Calculated properties

Sc<sub>3</sub>TaFe<sub>8</sub> (R3m)
functional: r²SCAN
tantalum site moment: -0.94 μ_B

Yb<sub>2</sub>CoIr<sub>3</sub> (R-3m)
functional: r²SCAN
ytterbium site moment: 0.29 μ_B
cobalt site moment: 1.61 μ_B
iridium site moment: 0.18 μ_B

Cu<sub>2</sub>CoMn<sub>3</sub>(PO<sub>4</sub>)<sub>6</sub> (P1)
functional: r2SCAN+U
cobalt site moment: -3.03 μ_B

C<sub>24</sub>H<sub>24</sub>FeN<sub>6</sub>O<sub>2</sub>S<sub>2</sub> (P-1)
functional: r2SCAN+rVV10
iron site moment: 3.47 μ_B

Mn2FeRu (P4mm)
functional: r²SCAN
iron site moment: 3.00 μ_B
ruthenium site moment: 0.43 μ_B

Ta<sub>4</sub>Co<sub>2</sub>C (Fd-3m)
functional: r²SCAN
cobalt site moment: 1.39 μ_B

ZrCo2Cu (P4/mmm)
functional: r²SCAN
zirconium site moment: -0.23 μ_B
cobalt site moment: 0.74 μ_B
copper site moment: -0.04 μ_B

Ba<sub>4</sub>SnSb (I4<sub>1</sub>/amd)
functional: r²SCAN
barium site moment: 0.05 μ_B
tin site moment: -0.04 μ_B

Sc<sub>6</sub>RhBi<sub>2</sub> (P-62m)
functional: r²SCAN
rhodium site moment: 0.16 μ_B

Li4SnRuO6 (C2)
functional: r²SCAN
ruthenium site moment: 1.15 μ_B

Ti<sub>6</sub>Co<sub>5</sub>Ir (Immm)
functional: r²SCAN
iridium site moment: 0.16 μ_B

Ca<sub>2</sub>YZn (P4mm)
functional: r²SCAN
yttrium site moment: 0.23 μ_B

ZrTiCuZn (Pma2)
functional: r²SCAN
zirconium site moment: 0.19 μ_B
titanium site moment: 0.54 μ_B
copper site moment: 0.07 μ_B

LaNiIrGe<sub>2</sub> (I-4m2)
functional: r²SCAN
nickel site moment: 0.53 μ_B
iridium site moment: 0.20 μ_B

Sc<sub>4</sub>MnGa<sub>3</sub> (R-3m)
functional: r²SCAN
manganese site moment: 3.98 μ_B

NiTeF2 (R-3m)
functional: r2SCAN+U+rVV10
nickel site moment: 1.75 μ_B
fluorine site moment: 0.09 μ_B